We ran LAK on r2SCAN geometries on an H atom (neighbours Zn at 1.71 Å (which has 3 O), Zn at 2.00 Å (5 O); nearest O at 2.22 and 2.42 Å) with the most spin in its sphere at interstitial H (charge 0; as H on metal; nearest metals Zn at 1.7 Å, Zn at 2.0 Å, Ga at 2.7 Å, Zn at 2.9 Å and In at 3.2 Å) in amorphous InGaZnO4 (a-InGaZnO4) (remark: a learned potential made the glass; this form is never the stable one in HSE06) and found that its l = 0 component of the spin population in the atom's PAW augmentation sphere is 0.229 electrons.